Calculated properties

Cd7S4Se3 (R3m, rhombohedral), neutral vacancy on the cadmium sublattice (site 3 of 7), 42-atom supercell, referenced to the pure elements by PBEsol -> defect formation energy 3.86 eV
Ba2N (R-3m), (10-11) surface, 13.4 Å film by PET-MAD-S 1.6 (machine-learned potential) -> surface energy 0.31 J/m2
(010)-oriented GaCo5Mn6 surface (Cmmm, orthorhombic), 12.0 Å slab by PBEsol -> surface energy 2.75 J/m2
NbRbCsI6 (F-43m, cubic) by PET-OMAD-S (machine-learned potential) -> energy of formation -1.09 eV/atom
AgIrMo5Ti (Pmm2, orthorhombic), neutral vacancy on the molybdenum sublattice (site 1 of 3), calculated in a cell of 32 atoms by r²SCAN+SOC -> density of states within about 0.4 eV of the Fermi level 0.926 states/eV per atom
PbCl2, (001)-oriented slab, slab thickness of about 9 Å by HSE06@PBE -> ionization energy 7.46 eV
(010)-oriented Cu2Pd2Ba3 surface (C2/m, monoclinic), 8.7 Å slab by r2SCAN -> mean distance to the nearest neighbour 2.770 Å, distance between the film's outermost nuclei 7.118 Å, shortest distance between two atoms 2.404 Å
Ga2Ru2LaB (P4/mmm, tetragonal), lithium substitutional on gallium, 1 out of 8 by TM (remark: doubtful: it includes the strain energy of another functional's geometry) -> substitution energy 1.58 eV
Sc2CF2 (R-3m, rhombohedral), two-dimensional (2D) nanosheet, number of layers: 1 by rev-vdW-DF2 -> ionization energy 5.18 eV
ordered SnS0.25Se1.75 (Cm, monoclinic), two-dimensional (2D) nanosheet, layer count 2 by SCAN (remark: doubtful) -> electron affinity 5.25 eV
HgBa2S3 (Pnma, orthorhombic), phosphorus substitutional on sulfur (site 3 of 3), 8.33% P-doped by LDA -> net spin moment of the cell 0.999 μB, largest spin moment on one atom 0.597 μB
Zn4Cu3Ru (P4/mmm, tetragonal), neutral vacancy on the ruthenium sublattice, calculated in a cell of 32 atoms by r2SCAN -> density of states within about 0.4 eV of the Fermi level 0.352 states/eV per atom
PuPt (Cmcm), neutral Pu vacancy, 24-atom cell, Pt-rich by HSE06 (remark: doubtful: it includes the strain energy of another functional's geometry) -> defect formation energy 1.20 eV
(0001)-oriented Bi2Cs3Cl9 surface (P321, trigonal), 9.4 Å slab by PBEsol -> electron affinity 3.23 eV
Al3Ru6Nb2Ti (Immm, orthorhombic) by PBEsol (remark: without LO-TO splitting) -> top optical phonon 344 cm-1
CsCrTe2 (R-3m), (11-20) surface, 4.1 Å film by PBEsol+SOC -> net moment 0.75 μB/atom